Simulation summary

formula & space group & functional & result & experimental value \\
\hline
hexagonal LaCuSn & P6$_3$/mmc, #194 & r²SCAN & V/N 25 A^3/atom & - \\
RaBaHf2O6 & Fm-3m & DD-r2SCANH with spin-orbit coupling & theoretical bandgap energy 6.0 eV & - \\
hexagonal K$_3$Ta$_3$O$_6$(BO$_3$)$_2$ & P$\bar{6}$2m, #189 & GGA-PBE & density ρ 5.39 g/cm³; E$_{compound}$ − E$_{competing}$ phases -18 meV per atom; E$_{coh}$ 6.49 eV atom⁻¹ & density = 5.61 g/cm³ (single crystal, measured density) \\
orthorhombic Li$_2$B$_2$O$_3$F$_2$ & Ccc2, #37 & r²SCAN & ε$_∞$ (r2SCAN) 2.27 & - \\